* MgZnSe2 (space group P-4m2), niobium-for-magnesium substitution, alloy with an ordered atomic arrangement: r2SCAN+rVV10 with HSE06 band edges (remark: a charge may not be stable) highest stable charge 3 e
* monoclinic As2Se3, palladium-for-arsenic substitution, 4e Wyckoff site, 3 Se neighbours, mean distance 2.42 Å: r2SCAN+rVV10 with HSE06 band edges (remark: a further charge may be stable) highest stable charge 1 e, lowest stable charge -3 e
* GaAlSb2 (space group P-4m2), Zn on Al's site, an ordered alloy: DD-RSH-CAM (remark: this method missed its lab check) highest stable charge 0.00 e, lowest stable charge -1 e
* Zn4SeS3 (space group P-43m), ruthenium-for-zinc substitution, alloy with an ordered atomic arrangement: DD-RSH-CAM highest stable charge 2 e, lowest stable charge -1 e
* GaAl3P4 (space group P-43m), argon interstitial defect, alloy with an ordered atomic arrangement: r2SCAN with HSE06 band edges (remark: the carriers may be the host's own; a lower state may be missing) highest stable charge 2 e, lowest stable charge 0.00 e
* wurtzite CdS, iodine-for-sulfur substitution: r2SCAN+rVV10 with HSE06 band edges (remark: this method missed its lab check) highest stable charge 1 e, lowest stable charge 0.00 e
* wurtzite BeO (space group P63mc), Re on Be's site: r2SCAN with HSE06 band edges (remark: a further charge may be stable; the carriers may be the host's own; a charge may not be stable) highest stable charge 4 e
* HfSiO4 (space group I41/amd), palladium interstitial defect: HSE06 (remark: a lower state may be missing; a further charge may be stable; this method missed its lab check) highest stable charge 4 e
* rocksalt PbSe (space group Fm-3m), potassium interstitial defect: HSE06 (remark: a lower state may be missing; the guest may have taken a host atom's site; this method missed its lab check) highest stable charge 1 e
* tausonite (SrTiO3), argon interstitial defect: HSE06 (remark: the carriers may be the host's own; a lower state may be missing; this method missed its lab check) highest stable charge 2 e
* zinc-blende BP (space group F-43m), Br on P's site: DD-RSH-CAM (remark: a further charge may be stable) highest stable charge 2 e, lowest stable charge 0.00 e
* Dy2O3 (space group Ia-3), vanadium-for-dysprosium substitution, 24d site, 6-fold O coordination, mean distance 2.28 Å: r2SCAN with HSE06 band edges (remark: this method missed its lab check) highest stable charge 2 e, lowest stable charge -1 e
* rhombohedral LiNbO3 (space group R3c), bromine-for-oxygen substitution: DD-RSH-CAM (remark: a further charge may be stable; a lower state may be missing; this method missed its lab check) highest stable charge 7 e, lowest stable charge -1 e
* InAl3As4 (space group P-43m), carbon-for-arsenic substitution, alloy with an ordered atomic arrangement: HSE06 (remark: not checked against measurements) highest stable charge 0.00 e, lowest stable charge -1 e
* antimonselite (Sb2Se3), chromium interstitial defect: r2SCAN+rVV10 with HSE06 band edges (remark: a lower state may be missing; a further charge may be stable) highest stable charge 3 e
* stibnite Sb2S3, silver-for-antimony substitution, 4c site, 6-fold coordinated by sulfur, average site–S distance 2.84 Å: DD-RSH-CAM (remark: a lower state may be missing; a charge may not be stable; a further charge may be stable) highest stable charge 2 e, lowest stable charge -4 e
* HfZrO4 (space group P-1), potassium-for-hafnium substitution, alloy with an ordered atomic arrangement: r2SCAN with HSE06 band edges (remark: a charge may not be stable; a further charge may be stable) highest stable charge 1 e
* MgZn3Se4 (space group P-43m), C on Mg's site, an ordered alloy: HSE06 highest stable charge 2 e
* orthorhombic YF3, carbon-for-yttrium substitution: r2SCAN with HSE06 band edges (remark: this method missed its lab check) highest stable charge 1 e, lowest stable charge -5 e
* MgAl2O4 spinel (space group Fd-3m), palladium-for-aluminum substitution: HSE06 highest stable charge 1 e, lowest stable charge -3 e
* Ga7AlAs8 (space group F-43m), zinc-for-gallium substitution, ordered-alloy host, Wyckoff position 24g, coordinated by 4 As atoms (mean bond length 2.46 Å): r2SCAN with HSE06 band edges (remark: this method missed its lab check) highest stable charge 0.00 e, lowest stable charge -1 e
* rhombohedral LaAlO3 (space group R-3c), boron-for-oxygen substitution: r2SCAN with HSE06 band edges (remark: a further charge may be stable) highest stable charge 5 e, lowest stable charge -3 e
* Pb2ZrTiO6 (space group R3m), gallium-for-titanium substitution: r2SCAN with HSE06 band edges (remark: a charge may not be stable; a further charge may be stable; this method missed its lab check) highest stable charge 1 e
* rhombohedral Bi2Se3 (space group R-3m), barium-for-bismuth substitution: r2SCAN+rVV10 with HSE06 band edges (remark: this method missed its lab check) highest stable charge 0.00 e, lowest stable charge -1 e
* MgZn7Se8 (space group F-43m), scandium-for-magnesium substitution, alloy with an ordered atomic arrangement: r2SCAN with HSE06 band edges (remark: a further charge may be stable; this method missed its lab check) highest stable charge 1 e, lowest stable charge 0.00 e
* monoclinic HfO2 (space group P21/c), Pb on Hf's site: DD-RSH-CAM (remark: a further charge may be stable) highest stable charge 0.00 e, lowest stable charge -2 e
* Al4Sb3As (space group P-43m), F on Sb's site, an ordered alloy: r2SCAN+rVV10 with HSE06 band edges (remark: a charge may not be stable; a further charge may be stable) highest stable charge 2 e, lowest stable charge -2 e
* ferroelectric LiTaO3 (space group R3c), iron-for-lithium substitution: r2SCAN with HSE06 band edges (remark: a further charge may be stable; this method missed its lab check) highest stable charge 4 e, lowest stable charge -1 e
* InAlP2 (space group P-4m2), Bi on In's site: r2SCAN with HSE06 band edges (remark: a further charge may be stable) highest stable charge 2 e, lowest stable charge 0.00 e
* Ge4SeS3 (space group P-1), titanium-for-germanium substitution, chemically ordered alloy, 2i site, 3 S neighbors, mean bond length 2.44 Å: HSE06 (remark: this method missed its lab check) highest stable charge 1 e
* ZnTe (space group F-43m), Pb on Zn's site: DD-RSH-CAM (remark: a further charge may be stable) highest stable charge 2 e
* ZnInGaO4 (space group R3m), cobalt interstitial defect: HSE06 (remark: a lower state may be missing; a charge may not be stable; a further charge may be stable; this method missed its lab check) highest stable charge 3 e